Simulation summary

m-HfO2 (space group P21/c) with substitutional Al at 6.25% of cation sites and F at 3.12% of anion sites, zero stress, one Hf30Al2O62F2 special quasirandom structure (SQS) by HSE06 on r2SCAN+rVV10 geometries (remark: not checked against measurements) → highest occupied level relative to that of the polar Pca2_1 phase, aligned at the anions 0.12 eV, conduction-band offset relative to the polar Pca21 phase (anion-aligned) -0.33 eV
Ga,Ta co-doped antipolar orthorhombic Pbca ZrO2 with 12.5% Ga and 12.5% Ta on the cation sites, zero stress, one Zr24Ga4Ta4O64 special quasirandom structure (SQS) by HSE06 on r2SCAN+rVV10 geometries (remark: not checked against measurements) → highest occupied level relative to that of the polar Pca2_1 phase, aligned at the anions -0.10 eV, conduction-band offset relative to the polar Pca21 phase (anion-aligned) -0.17 eV
P42/nmc HfO2 containing 6.25 cation% Mo and compensating cation vacancies on 3.12% of the cation sites, zero stress, one Hf29Mo2O64 special quasirandom structure (SQS) by HSE06 on r2SCAN+rVV10 geometries (remark: not checked against measurements; the tetragonal cell is distorted, and is tetragonal only on average) → highest occupied level relative to that of the polar Pca2_1 phase, aligned at the anions -0.16 eV, conduction-band offset relative to the polar Pca21 phase (anion-aligned) 0.19 eV
t-phase ZrO2 (space group P42/nmc) with 3.12 cation% Ti, zero stress, one Zr31TiO64 special quasirandom structure (SQS) by HSE06 on r2SCAN+rVV10 geometries (remark: not checked against measurements) → highest occupied level relative to that of the polar Pca2_1 phase, aligned at the anions -0.16 eV, conduction-band offset relative to the polar Pca21 phase (anion-aligned) 0.35 eV
monoclinic (P21/c) ZrO2 with Al on 3.12% of the cation sites, Ga on 3.12% of the cation sites and compensating vacancies on 1.56% of the O sites, stress-free, one quasi-random Zr30AlGaO63 cell by HSE06 on r2SCAN+rVV10 geometries (remark: not checked against measurements) → highest occupied level relative to that of the polar Pca2_1 phase, aligned at the anions 0.06 eV, conduction-band offset relative to the polar Pca21 phase (anion-aligned) 0.10 eV
Gd,Ta co-doped antipolar orthorhombic Pbca ZrO2 with 3.12% Gd and 3.12% Ta on the cation sites, zero stress, one Zr30GdTaO64 special quasirandom structure (SQS) by HSE06 on r2SCAN+rVV10 geometries (remark: not checked against measurements; 4f levels left out) → highest occupied level relative to that of the polar Pca2_1 phase, aligned at the anions -0.13 eV, conduction-band offset relative to the polar Pca21 phase (anion-aligned) -0.12 eV
t-phase ZrO2 (P42/nmc) with 18.8% Gd (cation-site basis) and 4.69% compensating O vacancies (O-site basis), zero stress, one Zr26Gd6O61 special quasirandom structure (SQS) by HSE06 on r2SCAN+rVV10 geometries (remark: not checked against measurements; the polar phase is strongly distorted; a more distorted form of the stress-free polar phase is lower; nearer to cubic than to tetragonal; 4f levels left out) → highest occupied level relative to that of the polar Pca2_1 phase, aligned at the anions 0.03 eV, conduction-band offset relative to the polar Pca21 phase (anion-aligned) 0.40 eV
tetragonal (P42/nmc) HfO2 with Al on 3.12% of the cation sites, Sc on 3.12% of the cation sites and compensating vacancies on 1.56% of the O sites, stress-free, one quasi-random Hf30AlScO63 cell by HSE06 on r2SCAN+rVV10 geometries (remark: not checked against measurements; the tetragonal cell is distorted, and is tetragonal only on average) → highest occupied level relative to that of the polar Pca2_1 phase, aligned at the anions -0.05 eV, conduction-band offset relative to the polar Pca21 phase (anion-aligned) 0.55 eV